Computed values

tetragonal RuCoCu2 [P4/mmm], substitutional Ag impurity at the Ru site, 1 out of 9 | vdW-DF-cx | density of states within about 0.4 eV of the Fermi level 1.163 states/eV per atom | spin polarisation near the Fermi level -35.76 % | largest spin moment on one atom 1.740 μB
tetragonal Ru2Ni2Cu [I4/mmm], (110)-oriented surface, 7.4 Å thick film | r2SCAN meta-GGA | mean distance to the nearest neighbour 2.444 Å | distance between the film's outermost nuclei 5.436 Å | shortest distance between two atoms 2.409 Å
rhombohedral Zr2TaMoC4 [R3m] | SevenNet-l3i5 (machine-learned potential) | bulk modulus 272 GPa
tetragonal Fe5GaP [P4/mmm], substitutional Co impurity at the Fe site (12-fold site), 1 out of 20 | r2SCAN meta-GGA | substitution energy 0.13 eV